DFT results

Q: What does PET-MAD-S 1.6 (machine-learned potential) give for Ba4Ga (I4/m)?
A: The frequency of the lowest Γ-point optical mode (negative values denote imaginary frequencies) is 42.17 cm-1.

Q: What does PET-OMat-S (machine-learned potential) give for CoPdNi2 (R3m)?
A: The frequency of the lowest Γ-point optical mode (negative values denote imaginary frequencies) is 77.56 cm-1.

Q: What does MACE-MPA-0 (machine-learned potential) give for Ti3InS6 (R-3)?
A: The frequency of the lowest Γ-point optical mode (negative values denote imaginary frequencies) is 55.92 cm-1.

Task: estimate the PET-OMat-S+D3(BJ) (machine-learned potential) result for InGaSSe (Cm).
Answer: frequency of the lowest Γ-point optical mode (negative values denote imaginary frequencies) 75.94 cm-1

Task: estimate the MACE-MPA-0 (machine-learned potential) result for Nb2CrRuN2 (P4mm).
Answer: frequency of the lowest Γ-point optical mode (negative values denote imaginary frequencies) 88.76 cm-1

Q: What does PET-OMat-S (machine-learned potential) give for CoPt (P4/nmm)?
A: The frequency of the lowest Γ-point optical mode (negative values denote imaginary frequencies) is 85.50 cm-1.

Task: estimate the PET-MAD-S 1.6 (machine-learned potential) result for NaPdTl2F6 (I4/mmm).
Answer: frequency of the lowest Γ-point optical mode (negative values denote imaginary frequencies) 30.63 cm-1

Q: What does DFT-PBEsol give for Sr2CaIr (Pnma)?
A: The frequency of the lowest Γ-point optical mode (negative values denote imaginary frequencies) is 43.70 cm-1.

Q: What does rVV10 give for Ga3TeSeS (Cm)?
A: The frequency of the lowest Γ-point optical mode (negative values denote imaginary frequencies) is 47.70 cm-1.

Q: What does DFT-PBEsol give for Sc3Ru2Ga (P4/mmm)?
A: The frequency of the lowest Γ-point optical mode (negative values denote imaginary frequencies) is 101.6 cm-1.

Task: estimate the PET-OMat-S (machine-learned potential) result for Ti5MoC6 (C2/m).
Answer: frequency of the lowest Γ-point optical mode (negative values denote imaginary frequencies) 177.1 cm-1

Q: What does DFT-PBEsol give for Co3Sn4 (R-3m)?
A: The frequency of the lowest Γ-point optical mode (negative values denote imaginary frequencies) is 101.9 cm-1.

Q: What does DFT-PBEsol give for HfPdGa2 (Pnma)?
A: The frequency of the lowest Γ-point optical mode (negative values denote imaginary frequencies) is 67.42 cm-1.

Q: What does DFT-PBEsol give for CoAgCu4 (P4mm)?
A: The frequency of the lowest Γ-point optical mode (negative values denote imaginary frequencies) is 79.06 cm-1.

Task: estimate the DFT-PBEsol result for MgHg2Te3 (Cmc21).
Answer: frequency of the lowest Γ-point optical mode (negative values denote imaginary frequencies) 20.13 cm-1

Task: estimate the MACE-MPA-0 (machine-learned potential) result for Ir2InGa (P4/mmm).
Answer: frequency of the lowest Γ-point optical mode (negative values denote imaginary frequencies) 57.22 cm-1

Q: What does PET-OMat-S (machine-learned potential) give for Sc2FeAl4Ge2 (I4/mmm)?
A: The frequency of the lowest Γ-point optical mode (negative values denote imaginary frequencies) is 90.64 cm-1.

Task: estimate the PET-OMAD-S (machine-learned potential) result for Sc6SiS5 (C2/m).
Answer: frequency of the lowest Γ-point optical mode (negative values denote imaginary frequencies) 143.4 cm-1

Q: What does EAM (force field) give for Ag7Al3 (Pmm2)?
A: The frequency of the lowest Γ-point optical mode (negative values denote imaginary frequencies) is 30.97 cm-1.

Q: What does DFT-PBEsol give for BaLa2Se3 (P-3m1)?
A: The frequency of the lowest Γ-point optical mode (negative values denote imaginary frequencies) is 75.75 cm-1.

Task: estimate the DFT-PBEsol result for CoNi3Al3 (Imm2).
Answer: frequency of the lowest Γ-point optical mode (negative values denote imaginary frequencies) 89.98 cm-1

Task: estimate the MACE-MPA-0 (machine-learned potential) result for Mn2Zr2CGe2 (I4/mmm).
Answer: frequency of the lowest Γ-point optical mode (negative values denote imaginary frequencies) 92.73 cm-1

Task: estimate the EAM (force field) result for Ti2CoCu (Fm-3m).
Answer: frequency of the lowest Γ-point optical mode (negative values denote imaginary frequencies) 177.7 cm-1

Task: estimate the DFT-PBEsol result for Cr2NbMoN4 (P3m1).
Answer: frequency of the lowest Γ-point optical mode (negative values denote imaginary frequencies) 146.3 cm-1